{"compound": "GeS", "system": "atomically thin sheet", "method": "DFT-PBE", "lattice parameter a [Å]": 3.658, "length of lattice vector b [Å]": 4.449, "thickness excluding van der Waals radii [Å]": 2.556}
{"compound": "GeSi2C3", "space_group": "P3m1", "system": "Al substituting for Si (site 3 of 4), 25% Al", "method": "PBE0", "remark": "doubtful", "cell spin magnetic moment [μB]": 0.195, "highest spin magnetic moment among all atomic sites [μB]": 0.105}
{"compound": "CaAl2C2", "space_group": "P2/m", "system": "(110) surface, 5.0 Å film", "method": "PET-MAD-S 1.6 (machine-learned potential)", "surface energy per unit area [J/m^2]": 0.36}
{"compound": "orthorhombic Au3InGa2Sb2 (gold indium gallium antimonide)", "space_group": "#25", "method": "PET-OMAD-S (machine-learned potential)", "cell volume per atom [A^3/atom]": 23.2}
{"compound": "rock-salt VC", "system": "Mo_V, site fraction 1/16", "method": "DFT (LDA)", "average DOS within approximately ±0.4 eV of the Fermi level [states/eV per atom]": 0.570}
{"compound": "trigonal In2SeS", "space_group": "#164", "system": "atomically thin sheet, 3-layer-thick film", "method": "HSE06@PBE", "calculated minimum direct band gap [eV]": 1.652}
{"compound": "GeTiO3", "system": "Li_Ge in a sheet, site fraction 1/6", "method": "DFT-PBEsol", "cell spin magnetic moment [μB]": 1, "highest spin magnetic moment among all atomic sites [μB]": 0.299}
{"compound": "SnGeBi4Se4Te4", "system": "neutral Sn-on-Bi antisite (site 2 of 4) in a sheet, 28-atom cell, from the pure elements", "method": "DFT (LDA)", "remark": "doubtful: it includes the strain energy of another functional's geometry", "formation energy E_f [eV]": -0.17}